r2SCAN ΔSCF run on amorphous Ta2O5 between TiN(001) electrodes with 5.2 more O per nm², Ta atom (bonded to 6 O at 1.90 to 2.15 Å and 1 N at 2.81 Å; 2.7 Å into the amorphous Ta2O5 from the electrode's outer plane) in a stack (remark: atoms' shifts narrowly missed their lab check; one small model of the interface; the oxide's binding energies are probably too high) finished: difference of the Ta 4f binding energy from that of gaseous TaF5 (the solid's counted from the Fermi level, and the gas's from the vacuum level) = -10.15 eV
PBEsol ΔSCF on r2SCAN geometries run on monoclinic HfO2(001) between TaN(001) electrodes, Ta atom (bonded to 4 N at 2.12 to 2.25 Å and 1 O at 2.28 Å; in the electrode's outer plane) in a stack (remark: atoms' shifts narrowly missed their lab check; one small model of the interface; the stack has a lower, rebuilt form) finished: difference of the Ta 4f binding energy from that of gaseous TaF5 (the solid's counted from the Fermi level, and the gas's from the vacuum level) = -11.66 eV, core-level Ta 4f binding-energy shift (relative to the mean line inside the electrode) = -0.16 eV, initial-state part of the Ta 4f shift (relative to the mean line inside the electrode) = -0.24 eV, final-state (screening) part of the Ta 4f shift (relative to the mean line inside the electrode) = 0.08 eV
r2SCAN ΔSCF run on amorphous Al2O3 layer between (001)-oriented TaN electrodes with an additional 4.8 oxygen atoms per square nanometre, Ta atom (bonded to 1 O at 2.04 Å and 5 N at 2.22 to 2.28 Å; in the electrode's outer plane) in a stack (remark: atoms' shifts narrowly missed their lab check; one small model of the interface; the stack has a lower, rebuilt form) finished: difference of the Ta 4f binding energy from that of gaseous TaF5 (the solid's counted from the Fermi level, and the gas's from the vacuum level) = -11.81 eV, core-level Ta 4f binding-energy shift (relative to the mean line inside the electrode) = -0.07 eV
LAK ΔSCF on r2SCAN geometries run on monoclinic HfO2(001) sandwiched between TaC(001) electrodes, mean line of the regular Ta atoms inside the electrode in a stack (remark: one small model of the interface) finished: difference of the Ta 4f binding energy from that of gaseous TaF5 (the solid's counted from the Fermi level, and the gas's from the vacuum level) = -11.84 eV